Calculated properties

Tl2HgSnTe4 [I-42m] was studied in r2SCAN+rVV10, where its density equals 7.90 g/cm³, its energy above competing phases equals -17 meV/atom and its cohesive energy equals 2.66 eV/atom.
Within DFT (r2SCAN), CaB₂O₄(I) is found to have a mean linear thermal expansion at 300 K in the full quasi-harmonic approximation by r2SCAN of 10.5 10⁻⁶/K, a share of the positive part of the expansion at 300 K that modes with a negative Grüneisen parameter cancel, by r2SCAN of 1 % and a mismatch between 17 × 10⁻⁶/K and the mean linear thermal expansion at 300 K by r2SCAN of 7.0 10⁻⁶/K.
Within phonons at Γ and the response to a field (r2SCAN+U+rVV10), Ca2Ni3O8 [C2/m] (temperature: 600, bands: hse06, carriers: holes, doping: 19) is found to have a static permittivity, as AMSET was given it of 11.3 and a polar phonon's effective energy of 59 meV.
Within Boltzmann equation in the hybrid HSE06, monoclinic Lu₂MoO₆ [C2/c] (temperature: 300) is found to have a mean lattice thermal conductivity at 300 K by the Boltzmann equation in HSE06 of 2.40 W/(m K), a lattice thermal conductivity in its worst direction at 300 K by the Boltzmann equation in HSE06 of 2.10 W/(m K), a ratio of the best direction's lattice thermal conductivity to the worst's at 300 K by the Boltzmann equation in HSE06 of 1.36, a mean width of the phonons, as a share of their frequency, at 300 K by the Boltzmann equation in HSE06 of 2.67 % and a share of the lattice thermal conductivity that is tunnelling between modes at 300 K by the Boltzmann equation in HSE06 of 22.95 %.
Sm2Zr2O7 [Fd-3m] was studied in DFT (r2SCAN), where its density equals 6.60 g/cm³. As measured, it has a density of 6490 kg/m³.
The (103) facet of tetragonal TaMo [P4/nmm] was studied in DFT (r2SCAN), where its surface energy equals 3.12 J/m2.
Within r2SCANh, orthorhombic HfSn₂S₄ [Pnma] is found to have a net magnetic moment of 0.00 μB/atom.
Within hybrid DFT (HSE06), orthorhombic (O₂)NbF₆ [Immm] is found to have a computed least direct gap of 2.15 eV.